Computed values

Task: estimate the PBEsol+D3 result for Na3As-type trilithium phosphide (+1% equibiaxial strain in (0001)).
Answer: minimum optical phonon frequency ω_min at the Γ point (imaginary modes negative) 125.3 cm^-1